Simulation summary

Ni_ad on free-standing puckered single-layer SnS by rev-vdW-DF2 (remark: the same atoms are lower as another defect; such values missed their lab check) → (+1/0) charge transition level above the VBM 0.27 eV, donor ionization energy (+1/0) 1.24 eV, CTL (+1/0) w.r.t. vacuum -4.52 eV
C-type dysprosium oxide, Mg_Dy defect, site 8a, first coordination shell 6 × O, average site–O distance 2.28 Å by DD-RSH-CAM (remark: a charge may not be stable; the host's gap may be too wide; this method missed its lab check; 4f levels left out) → (+3/+2) charge transition level above the VBM 1.48 eV, (+3/+2) charge transition level below the CBM 5.25 eV, (+2/+1) charge transition level above the VBM 1.57 eV, (+2/+1) charge transition level below the CBM 5.15 eV
tetragonal strontium titanate (I4/mcm, tetragonal), Re_Ti defect, total magnetic moment 0 μB for q = +3 and 1 μB for q = +2 by DD-r2SCAN (remark: depends on the cell's size; may include a distortion of the host itself) → (+3/+2) charge transition level above the VBM 2.21 eV, (+3/+2) charge transition level below the CBM 1.55 eV
PbZrO3 (Pbam), Fe on Zr's site by r2SCAN with HSE06 band edges (remark: less sure for a partly filled d or f shell; a charge may not be stable; the host's gap is unsure; this method missed its lab check) → (-3/-4) charge transition level above the VBM 3.70 eV, (-3/-4) charge transition level below the CBM 0.16 eV
Si2N2O (disilicon dinitride oxide) (Cmc21, orthorhombic), Mn_Si defect, total magnetic moment 2 μB for q = +1 and 3 μB for q = 0 by DFT-HSE06 → (+1/0) charge transition level above the VBM 1.02 eV, donor ionization energy (+1/0) 5.58 eV
C (Fd-3m), vacancy of C next to a vacancy of C, net spin 1 μB at charge +1 and 2 μB at charge 0 by DFT-r2SCAN (remark: the spin is unsure; this method missed its lab check) → (+1/0) charge transition level above the VBM 0.64 eV, donor ionization energy (+1/0) 3.71 eV
ferroelectric lithium niobate (R3c, rhombohedral), Mn_Li defect by DD-RSH-CAM (remark: less sure for a partly filled d or f shell; a charge may not be stable; the carriers may be the host's own; this method missed its lab check) → (+5/+4) charge transition level above the VBM 1.40 eV, (+5/+4) charge transition level below the CBM 4.79 eV, (+4/+3) charge transition level above the VBM 1.47 eV, (+4/+3) charge transition level below the CBM 4.73 eV
rock-salt lead sulfide, Hf_Pb defect by HSE06 + a hydrogenic model with r2SCAN's band mass (remark: spin-orbit coupling matters here, and is left out; less sure for a partly filled d or f shell; this method missed its lab check) → (+2/+1) charge transition level above the VBM 0.80 eV, (+2/+1) charge transition level below the CBM 0.00 eV, (+1/0) charge transition level above the VBM 0.80 eV, donor ionization energy (+1/0) 0.00 eV